SrPr4Sn15 in P4/mmm, #123, Zn interstitial defect (Zn_i) / DFT (r2SCAN) (remark: 4f moments left out) / insertion voltage for a single Zn atom: -0.10 V / lattice volume expansion due to a single zinc interstitial: 32.2 Å^3 / change in total magnetization of the cell upon insertion of one Zn atom: 0.00 Bohr magnetons
Mg2C3 in C2/m, #12, Zn interstitial defect (Zn_i) / DFT (r2SCAN) / insertion voltage for a single Zn atom: -2.46 V / lattice volume expansion due to a single zinc interstitial: 27.8 Å^3 / change in total magnetization of the cell upon insertion of one Zn atom: 0.00 Bohr magnetons
NiPt3Si4 in P21/m, #11, Zn interstitial defect (Zn_i) / DFT (r2SCAN) (remark: with one Ni atom pushed out of its site) / insertion voltage for a single Zn atom: -0.90 V / lattice volume expansion due to a single zinc interstitial: 17.7 Å^3
GaTi8N4 in I4/m, interstitial Zn / DFT (r2SCAN) / insertion voltage for a single Zn atom: -1.13 V / lattice volume expansion due to a single zinc interstitial: 14.1 Å^3 / change in total magnetization of the cell upon insertion of one Zn atom: 0.00 Bohr magnetons
orthorhombic LaInO3 in Pnma, #62, Zn interstitial defect (Zn_i) / DFT (r2SCAN) / insertion voltage for a single Zn atom: -2.23 V / lattice volume expansion due to a single zinc interstitial: 25.8 Å^3 / change in total magnetization of the cell upon insertion of one Zn atom: 0.00 Bohr magnetons
Hg3BeSe4 in I-42m, interstitial Zn / r²SCAN+rVV10 (remark: with one Hg atom pushed out of its site, may include the filling of a band) / insertion voltage for a single Zn atom: -0.41 V